Simulation summary

Hf3Ir2CuAl3 (P31m), In substituting for Ir, 1 in 6 / r2SCAN / cell length a: 7.127 Å / unit-cell edge length c: 3.479 Å / mean distance between the dopant and its 9 nearest neighbours: 2.895 Å / per-atom volume change ΔV/V0: 2.366 %
InPdRhY (F-43m, cubic), rhodium-site gold, 1 in every 8 substituted / r2SCAN / cell length a: 6.704 Å / mean distance between the dopant and its 8 nearest neighbours: 2.946 Å / per-atom volume change ΔV/V0: 1.107 %
CdHgSe2 (P1, triclinic) / r2SCAN / cell length a: 4.359 Å / lattice constant b: 7.530 Å / unit-cell edge length c: 7.546 Å
Nb2PdS6 (C2/m, monoclinic), sulfur-site chlorine (site 1 of 3), x_Cl = 5.56% / r2SCAN+D3(BJ) / cell length a: 11.86 Å / lattice constant b: 3.288 Å / unit-cell edge length c: 9.908 Å / mean distance between the dopant and its 3 nearest neighbours: 2.546 Å / per-atom volume change ΔV/V0: 0.608 %
MgNiP (P4/nmm), Ca substituting for Mg, 1 in 16 / r2SCAN / cell length a: 3.788 Å / unit-cell edge length c: 5.923 Å / mean distance between the dopant and its 9 nearest neighbours: 2.816 Å / per-atom volume change ΔV/V0: 1.376 %
GaInO3 II, indium-site molybdenum, 1 in every 6 substituted / r2SCAN / cell length a: 3.327 Å / unit-cell edge length c: 12.03 Å / mean distance between the dopant and its 6 nearest neighbours: 2.134 Å / per-atom volume change ΔV/V0: -0.491 %
Ca2SnTe3 (C2/m, monoclinic), tin-site silver, 1 in every 5 substituted / r2SCAN / cell length a: 7.755 Å / lattice constant b: 13.57 Å / unit-cell edge length c: 4.502 Å / mean distance between the dopant and its 6 nearest neighbours: 3.149 Å / per-atom volume change ΔV/V0: -1.731 %
As2In7P5 (I-4m2, tetragonal), indium-site germanium (site 2 of 4), 1 in every 14 substituted / r2SCAN / cell length a: 4.219 Å / unit-cell edge length c: 41.47 Å / mean distance between the dopant and its 4 nearest neighbours: 2.473 Å / per-atom volume change ΔV/V0: -0.563 %
CaCu2O3 (Pmmn, orthorhombic), oxygen-site germanium (3-fold site), 1 in every 24 substituted / r2SCAN / cell length a: 4.472 Å / lattice constant b: 9.642 Å / unit-cell edge length c: 3.584 Å / mean distance between the dopant and its 3 nearest neighbours: 2.142 Å / per-atom volume change ΔV/V0: 5.955 %
In4Ga4P3As5 (Pm), Bi substituting for As (site 3 of 5), 1 in 10 / r2SCAN / cell length a: 9.804 Å / lattice constant b: 4.105 Å / unit-cell edge length c: 9.918 Å / mean distance between the dopant and its 4 nearest neighbours: 2.793 Å / per-atom volume change ΔV/V0: 1.927 %
LaIrGa3 (I4mm) / r2SCAN / cell length a: 4.332 Å / unit-cell edge length c: 10.59 Å / density ρ: 9.031 g/cm^3 / mean nearest-neighbour (NN) spacing: 2.620 Å / minimum interatomic distance: 2.438 Å
rock-salt PbS, lead-site tantalum, 1 in every 16 substituted / r2SCAN / cell length a: 5.938 Å / mean distance between the dopant and its 6 nearest neighbours: 2.550 Å / per-atom volume change ΔV/V0: -1.851 %
Au3Pt (Pmm2, orthorhombic) / r2SCAN / cell length a: 2.840 Å / lattice constant b: 4.825 Å / unit-cell edge length c: 4.943 Å
C5Ta3Zr2 (C2/m, monoclinic), carbon-site nitrogen (site 3 of 3), 1 in every 15 substituted / r2SCAN / cell length a: 5.571 Å / lattice constant b: 3.216 Å / unit-cell edge length c: 13.30 Å / mean distance between the dopant and its 6 nearest neighbours: 2.325 Å / per-atom volume change ΔV/V0: -0.013 %
Al3CoRu2 (I4/mmm, tetragonal) / r2SCAN / cell length a: 4.145 Å / unit-cell edge length c: 17.69 Å
BeCd3Te6Zn2 (P1, triclinic) / r2SCAN / cell length a: 4.381 Å / lattice constant b: 7.271 Å / unit-cell edge length c: 11.74 Å